crystal; symmetry; case; functional; remark; result
tetragonal Zr₄TaN₄ (001) surface; I4/m; 9.2 Å thick; HSE06; -; density of electronic states g(E) within roughly 0.2 eV on either side of the Fermi level 0.239 states/eV per atom
tetragonal MoPt₄ (100) surface; I4/m; 12.4 Å thick; HSE06; -; density of electronic states g(E) within roughly 0.2 eV on either side of the Fermi level 0.505 states/eV per atom
W2Si3Ge; Amm2; (010) surface, 9.1 Å film; PBEsol; doubtful; density of electronic states g(E) within roughly 0.2 eV on either side of the Fermi level 0.490 states/eV per atom
orthorhombic TaIrSi (001) surface; Pnma; 7.3 Å thick; r2SCAN+D3(BJ); -; density of electronic states g(E) within roughly 0.2 eV on either side of the Fermi level 0.574 states/eV per atom
Ni2CuAl2; R3m; (11-20) surface, 9.3 Å film; r2SCAN; -; density of electronic states g(E) within roughly 0.2 eV on either side of the Fermi level 0.558 states/eV per atom
tetragonal Hf₅Zn₃ (110) surface; P4/mmm; 4.5 Å thick; HSE06; -; density of electronic states g(E) within roughly 0.2 eV on either side of the Fermi level 0.756 states/eV per atom
orthorhombic Pd₆Au₃In₂Sb (001) surface; Immm; 12.9 Å thick; PBEsol; -; density of electronic states g(E) within roughly 0.2 eV on either side of the Fermi level 0.413 states/eV per atom
Pt2AuAg8; C2/m; (100) surface, 21.0 Å film; PBEsol; -; density of electronic states g(E) within roughly 0.2 eV on either side of the Fermi level 0.346 states/eV per atom
monoclinic Sc₅CO₅ (100) surface; C2/m; 4.7 Å thick; PBEsol; -; density of electronic states g(E) within roughly 0.2 eV on either side of the Fermi level 0.223 states/eV per atom
ScNiC2; -; (100) film, about 8 Å thick, with Cu for the outermost Ni; HSE06; -; "density of electronic states g(E) within roughly 0.2 eV on either side of the Fermi level 0.274 states/eV per atom; near-E_F spin polarization 16.95 %; highest spin moment of any atom 0.098 μ_B"
ScNi; -; film with its surfaces parallel to the (110) planes, film thickness ~9 Å; PBEsol; -; density of electronic states g(E) within roughly 0.2 eV on either side of the Fermi level 0.647 states/eV per atom
hexagonal YbHg₃ (10-10) surface; P6₃/mmc; 11.2 Å thick; HSE06; doubtful; density of electronic states g(E) within roughly 0.2 eV on either side of the Fermi level 0.372 states/eV per atom